HISS run on interstitial H in amorphous Ga2O3, 180-atom sample no. 3, Fermi level at the conduction band minimum, against ½H2 (remark: a learned potential made the glass; not checked against measurements; includes a lasting rearrangement of the glass) finished: energy of formation at the most favourable site as a hydroxyl group with two neighbouring trapped electrons (charge -1) = -0.27 eV
r2SCAN run on oxygen vacancy (V_O) in low-density amorphous InGaZnO4 (ρ = 5.53 g/cm³), 168-atom cell, configuration 7, Fermi energy at the conduction band edge, ½O2 reference (remark: a learned potential made the glass; not checked against measurements) finished: minimum formation energy among the sites for charge +2 = 1.96 eV
DD-PBE0 run on oxygen vacancy in amorphous In–Ga–Zn–O (In:Ga:Zn = 4:1:1), 174-atom cell, configuration 4, Fermi energy at the conduction band edge, ½O2 reference (remark: a learned potential made the glass; not checked against measurements; corrected for the glass's own relaxation) finished: minimum formation energy among the sites for charge +2 = 1.63 eV
HSE06 run on amorphous indium gallium oxide (In:Ga = 1:2 in atomic ratio) with interstitial hydrogen, 180-atom cell, configuration 5, Fermi energy at the conduction band edge, ½H2 reference (remark: a learned potential made the glass; not checked against measurements) finished: minimum formation energy among the sites for charge +1 = -0.76 eV, ΔEf(q = -1) at the lowest-energy site, with q = -1 limited to the hydride = 0.58 eV
HISS run on interstitial H in amorphous In-Ga-Zn oxide (In:Ga:Zn = 10:1:1), 177-atom sample no. 5, Fermi level at the conduction band minimum, against ½H2 (remark: a learned potential made the glass; not checked against measurements; includes a lasting rearrangement of the glass) finished: energy of formation at the most favourable site as a hydroxyl group with two neighbouring trapped electrons (charge -1) = -0.03 eV
HSE06 (relaxed in HSE06) run on oxygen vacancy in amorphous In–Ga–Zn–O (In:Ga:Zn = 2:1:3), 162-atom cell, configuration 1, Fermi energy at the conduction band edge, ½O2 reference (remark: a learned potential made the glass; not checked against measurements) finished: minimum formation energy among the sites for charge +2 = 1.00 eV, minimum formation energy among the sites for charge 0 = 2.26 eV
HSE06 (relaxed in HSE06) run on V_O in amorphous Ga-Zn-O (Ga:Zn = 2:1 at. ratio), 168-atom cell, configuration 1, Fermi energy at the conduction band edge, ½O2 reference (remark: a learned potential made the glass; not checked against measurements) finished: minimum formation energy among the sites for charge +2 = 3.21 eV, minimum formation energy among the sites for charge 0 = 2.75 eV
HSE06 run on an O vacancy in amorphous In-Ga oxide (In:Ga = 1:5), 180-atom sample no. 1, Fermi level at the conduction band minimum, against ½O2 (remark: a learned potential made the glass; not checked against measurements) finished: minimum formation energy among the sites for charge +2 = 2.88 eV, minimum formation energy among the sites for charge 0 = 2.98 eV
HSE06 (relaxed in HSE06) run on amorphous indium zinc oxide (In:Zn = 1:5 in atomic ratio) with interstitial hydrogen, 150-atom cell, configuration 1, Fermi energy at the conduction band edge, ½H2 reference (remark: a learned potential made the glass; not checked against measurements) finished: minimum formation energy among the sites for charge +1 = -1.19 eV, ΔEf(q = -1) at the lowest-energy site, with q = -1 limited to the hydride = 0.79 eV, energy of formation at the most favourable site as a hydroxyl group with two neighbouring trapped electrons (charge -1) = 0.18 eV
HSE06 run on amorphous indium zinc oxide (In:Zn = 5:1 in atomic ratio) with interstitial hydrogen, 174-atom cell, configuration 7, Fermi energy at the conduction band edge, ½H2 reference (remark: a learned potential made the glass; not checked against measurements; the trap may ionise in a larger cell) finished: energy of formation at the most favourable site as a hydroxyl group with two neighbouring trapped electrons (charge -1) = 0.79 eV
r2SCAN run on V_O in amorphous Ga-Zn-O (Ga:Zn = 1:1 at. ratio), 162-atom cell, configuration 3, Fermi energy at the conduction band edge, ½O2 reference (remark: a learned potential made the glass; not checked against measurements) finished: minimum formation energy among the sites for charge +2 = 2.88 eV, minimum formation energy among the sites for charge 0 = 3.08 eV
DD-PBE0 run on V_O in amorphous In-Ga-O (In:Ga = 1:1 at. ratio), 180-atom cell, configuration 7, Fermi energy at the conduction band edge, ½O2 reference (remark: a learned potential made the glass; not checked against measurements) finished: minimum formation energy among the sites for charge 0 = 2.34 eV